Formula	Symmetry	Theory	Remark	ΔE relative to R-3m [meV atom⁻¹]
tetragonal AlAgO2	I-42d, No. 122	HSE06	doubtful: it includes the strain energy of another functional's geometry	40.93